Calculated properties

- ZnV$_{4}$C$_{2}$As (P-6m2, No. 187), +0.75% uniaxial strain parallel to [11-20]: HSE12s calculated VBM–CBM gap 0.00 eV